Computed values

PET-MAD-S 1.6 (machine-learned potential) run on TiMo2NbSi4 (space group Pmm2) finished: lowest optical phonon frequency at Γ (imaginary shown as negative) = 105.3 1/cm
SevenNet-0 (machine-learned potential) run on Cr2 Mo1 N4 Ti1 (space group Pmm2) finished: lowest optical phonon frequency at Γ (imaginary shown as negative) = -53.18 1/cm